At the HSE06 on r2SCAN+rVV10 geometries level, layered hexagonal (held flat) Al0.67Sc0.33N with La on 8.33% of the cation sites (stress-free, one quasi-random Al28Sc16La4N48 cell) (remark: not checked against measurements) shows a total energy relative to the wurtzite structure of 146.5 meV per formula unit. According to PBEsol on HSE06 geometries, a N_i center in 2H-AlN (charge -2, spin 1/2, about Cs symmetry, nucleus: N with 4 Al at 1.75 to 1.97 Å, with the most spin) (remark: this charge is never the stable one) has an isotropic ¹⁴N hfcc of 37.6 MHz, a dipolar hyperfine coupling T of ¹⁴N (A∥ = A_iso + 2T) of 21.7 MHz, a CQ(¹⁴N) of 2.05 MHz and a spin-up minus spin-down electron count in the atom's Voronoi cell of 0.402 electrons. At the rev-vdW-DF2 level, CoAl(110) slab with Al/Co termination carrying adsorbed Al(N(CH3)2)F2 shows a d_min(Al–Co), adsorbate Al to surface Co of 2.36 Å, a shortest bond from adsorbate Al to surface Al of 2.80 Å, a d_min(N–Al), adsorbate N to surface Al of 2.04 Å, a d_min(F–Al), adsorbate F to surface Al of 1.95 Å, a d(Al–N) in the adsorbate of 1.95 Å and a d(C–N) in the adsorbate of 1.48 Å. At the r2SCAN+rVV10 level, the reaction Si-O + NH3 → Si-NH2 + H-O of one molecule with one Si-O bond in Si32C16O48H32 supercell representing OSG (SiCOH) with one CH2 bridge per three oxygen bridges (at one 1.62 Å bond picked as typical, with the attacked Si bonded to 4 O, and the leaving O to 2 Si at an angle of 144° to the bond) (remark: this method missed its lab check on reaction energies; the glass is a bond-switching model) shows a free energy change of the reaction at 25 °C with every gaseous species at 1 bar of 1.67 eV, a free energy change of the reaction at 400 °C with every gaseous species at 1 bar of 2.27 eV and a free energy change of the reaction at 900 °C with every gaseous species at 1 bar of 3.02 eV.